Computed values

| crystal | space group | system | functional | remark | result |
|---|---|---|---|---|---|
| TiRu | Pm-3m | sodium diffusion via vacancies, on Ti's site, paired with a vacancy of Ti | RPBE on r²SCAN geometries | not checked against measurements; an upper bound; activation energies built on it missed their lab check | activation energy for migration in three dimensions 2.32 eV; maximum saddle-point energy of the dopant-moving jumps, with the lowest dopant–vacancy pair as zero 1.26 eV |
| Ta(110) with a terrace Cl coverage of 4.9 nm⁻² | - | etch step *TaO + *Cl → TaOCl(g) (the Ta is an adatom, and takes Cl from the terrace), 1.23 nm² cell | rev-vdW-DF2//r²SCAN+rVV10 | not checked against measurements; a higher saddle may lie on the way; its electronic state is in doubt; other bonds change too | barrier height 0.32 eV |
| Si(111) surface with each topmost Si atom bonded to one F atom | - | etch step Cl2(g) → Cl (on a further Si) + Cl (on a further Si), with the surface's Si-Si and Si-Si parted, and Si-F formed (the first reaction of Cl2 near the Si-Si back bond of (*Si)SiF3; once the site has reacted with 2 F2), 1.15 nm² cell | r²SCAN+rVV10 | an adsorbed atom starts beneath the surface; its k-points omit Γ, so the gap may be too wide | pre-reaction highest occupied energy level of the slab with respect to vacuum -7.06 eV; slab LUMO energy vs. vacuum before the reaction step -5.55 eV |
| 4H-SiC | P63mc | aluminum–aluminum complex (Al_{Si}–Al_{Si}), 4H polytype, charge -1, spin 1/2, on the hexagonal site of Si and the hexagonal site of Si, about Cs symmetry, nucleus: Si with 4 C at 1.85 to 1.90 Å, 3.57 Å from the atom with the most spin, mean of 4 alike | PBEsol on HSE06 geometries | the isotropic part lacks core polarization | isotropic hyperfine constant a(²⁹Si) 6.68 MHz; axial spin-dipolar term b of the ²⁹Si A-tensor (A∥ = a_iso + 2b) 0.13 MHz |